First-principles data

Ni2AgO4 (space group No. 166) by HSE06 hybrid DFT → largest magnitude of the magnetisation integrated over one Ni-centred atomic sphere 1.22 Bohr magnetons, largest magnitude of the magnetisation integrated over one O-centred atomic sphere 0.34 Bohr magnetons, largest magnitude of the magnetisation integrated over one Ag-centred atomic sphere 0.29 Bohr magnetons
RbIrWO6 (space group Imma) by HSE06 hybrid DFT → largest magnitude of the magnetisation integrated over one Ir-centred atomic sphere 0.81 Bohr magnetons
CsBaZnF6 (space group Imma) by HSE06 hybrid DFT → largest magnitude of the magnetisation integrated over one Zn-centred atomic sphere 0.31 Bohr magnetons, largest magnitude of the magnetisation integrated over one F-centred atomic sphere 0.17 Bohr magnetons
KZnMnBr5 (space group C2/c) by HSE06 hybrid DFT → largest magnitude of the magnetisation integrated over one Mn-centred atomic sphere 4.50 Bohr magnetons
TiSrCs2Cl6 (space group No. 225) by HSE06 hybrid DFT → largest magnitude of the magnetisation integrated over one Ti-centred atomic sphere 1.56 Bohr magnetons
VMg2O3 (space group No. 71) by HSE06 hybrid DFT → largest magnitude of the magnetisation integrated over one V-centred atomic sphere 2.19 Bohr magnetons
Li4CoF6 (space group Cmcm) by HSE06 hybrid DFT → largest magnitude of the magnetisation integrated over one Co-centred atomic sphere 2.65 Bohr magnetons
Ti4La3BaO12 (space group No. 1) by HSE06 hybrid DFT → largest magnitude of the magnetisation integrated over one Ti-centred atomic sphere 0.66 Bohr magnetons